Calculated properties

Calculations on one Kr atom in low-density non-crystalline SiO<sub>2</sub> (energetically preferred site in one glass model, centered 3.42 Å from the nearest atom of the unperturbed network, closest approach Kr–O at 3.44 Å, guest at rest) with r²SCAN+rVV10 (remark: the glass is a bond-switching model) yield a harmonic wavenumber of the guest with the glass held still (highest mode) of 50 cm-1, a harmonic wavenumber of the guest with the glass held still (2nd highest mode) of 30 cm-1 and a harmonic wavenumber of the guest with the glass held still (3rd highest mode) of 20 cm-1. Calculations on the reaction SiN(CH3)2* + H* → HN(CH3)2* + Si* on Si-terminated TaSi2(10-12) with optB88-vdW//rev-vdW-DF2 (remark: not checked against measurements) yield a reaction energy (each species adsorbed separately) of 0.16 eV. With rev-vdW-DF2 on r²SCAN+rVV10 geometries, we obtain for one triplet O2 molecule in glassy Al<sub>2</sub>SiO<sub>5</sub> (guest in the most stable position of one cell, its centre 2.53 Å from the nearest atom of the empty glass, nearest guest–host pair O–O at 2.70 Å) (remark: not checked against measurements; a learned potential made the glass; the search can miss sites where the gas takes an electron or reacts) a solution energy (from the free gas, negative if bound) of 0.04 eV. With detailed balance with unit sticking on rev-vdW-DF2, we obtain for HMe-amd adsorbed on Si-terminated NiSi2(111) (HMe-amd: N,N'-dimethylacetamidine) (remark: this method missed its lab check on binding energies) a log10 of the desorption rate constant in s⁻¹ (200 °C) of 3.6, a log10 of the desorption rate constant in s⁻¹ (300 °C) of 6.1 and a log10 of the desorption rate constant in s⁻¹ (400 °C) of 7.8. With optB88-vdW//r²SCAN+rVV10, we obtain for the reaction [C6H6N]* + MoOCl4 → Cl* + [C6H6N]MoOCl3 at a full inhibitor layer of aniline (bound by aniline + OH* → C6H6N* + H2O; 4.5 per nm²) on a-Al<sub>2</sub>O<sub>3</sub> with a surface OH coverage of 7.2 per nm² (cell footprint 1.11 nm²) (remark: not checked against measurements; one patch of a glass that a learned potential made; the slab has a lower form) a reaction energy (from the separated reactants to the separated products) of -0.34 eV. Calculations on isopropoxodimethylaluminium adsorbed on a full inhibitor layer of aniline (bound by aniline → C6H6N* + ½ H2; 1.9 per nm²), less one molecule per cell, on clean Ru(0001) (cell footprint 1.57 nm²) with transition-state theory on optB88-vdW//r²SCAN+rVV10 (remark: not checked against measurements; with estimated vibrations) yield a Arrhenius activation energy of molecular desorption (250 °C) of 2.08 eV, a log10 of the rate constant of molecular desorption in s⁻¹ (150 °C) of -5.1, a log10 of the rate constant of molecular desorption in s⁻¹ (250 °C) of -0.4 and a log10 of the rate constant of molecular desorption in s⁻¹ (350 °C) of 2.8. Calculations on one Cu atom on free-standing monolayer 1T-TiS2 with two S vacancies, one in each face and as close as they can be (at its deepest site) with r²SCAN+rVV10 yield a distance from the sheet's mid-plane of 1.56 Å, a Bader charge of Cu of 0.44 e, a shortest Cu-S distance of 2.13 Å and a shortest Cu-Ti distance of 2.63 Å. With LDA, we obtain for a 5-layer stack of WSe2 in AbA BcB CaC AbA BaB stacking (anion positions in capital letters, lowest atomic plane first) (remark: not checked against measurements) a valence band maximum relative to the vacuum above of -5.109 eV and a conduction band minimum relative to the vacuum above of -4.175 eV. With rev-vdW-DF2, we obtain for *H<sub>2</sub>O + *F → *HF + *OH on Rh(211) (remark: not checked against measurements) a reaction energy (each species adsorbed separately) of 0.15 eV. Calculations on the reaction P(SiH3)3(g) → P(SiH3)2* + SiH3* (dissociative adsorption) at the two atoms of one dimer (bare Si and bare Si) on otherwise H-covered Si(001)-2×1 (2.36 nm² cell) with r²SCAN+rVV10 yield a zero-point correction to the activation barrier (from the adsorbed state) of -0.03 eV, a zero-point correction to the transition-state energy (relative to the separated reactants) of 0.03 eV, a zero-point correction to the adsorption energy before reaction of 0.05 eV and a zero-point correction to the reaction energy (from the separated reactants to the product) of 0.04 eV. With PBEsol on r²SCAN+rVV10 geometries, we obtain for an m-Hf<sub>0.5</sub>Zr<sub>0.5</sub>O<sub>2</sub> (110) slab in vacuum (P21/c, 8 cation layers) (alternating Hf/Zr layers, coverage of 2 H<sub>2</sub>O per 38 Å² surface cell on each side) (remark: not checked against measurements; sensitive to the arrangement of H) a magnitude of the difference between its faces' vacuum levels of 0.02 eV. Calculations on gaseous Te(OH)(OiPr) (name: hydroxo(isopropoxo)tellurium) with PBE0-D3(BJ)//ωB97X-D3(BJ) (remark: not checked against measurements) yield a vertical ionization energy of 8.18 eV, an adiabatic ionization energy of 7.81 eV, an adiabatic electron affinity of 1.16 eV and an anion vertical detachment energy of 2.63 eV. Calculations on the N-O pair (interstitial N and interstitial O) in Mo (Im-3m) (108-site supercell, 2.52 Å apart, sharing 2 host neighbours, N beside 6 Mo, O beside 4 Mo) with r²SCAN yield a change in the relaxation volume on pairing of 0.5 Å³, a largest displacement of a host atom of 0.36 Å, a Bader charge of N of -1.48 e, a shortest N-Mo distance of 1.93 Å, a Bader charge of O of -1.22 e and a shortest O-Mo distance of 1.96 Å. Calculations on the reaction CCNH* → CCN* + H* on Ni/Si-terminated NiSi(111) with RPBE//rev-vdW-DF2 yield an activation barrier from the adsorbed reactant of 1.41 eV. With PBEsol + defect scattering theory, we obtain for carbon displaced off-center from the tantalum lattice site in cubic Ta (Im-3m) a residual resistivity in the dilute limit of 8.18 μΩ cm per at.%. Calculations on a wurtzite GaN(0001) capacitor with N-terminated MoN(0001) electrodes under short-circuit boundary conditions (ferroelectric: 8 cation layers, single domain, electrodes: NiAs-type MoN strained to the ferroelectric, interfaces: abrupt) with r²SCAN+rVV10 (remark: not checked against measurements) yield a lower principal strain of the electrode to fit the film (positive if tensile) of -3.4 % and a higher principal strain of the electrode to fit the film (positive if tensile) of -3.4 %.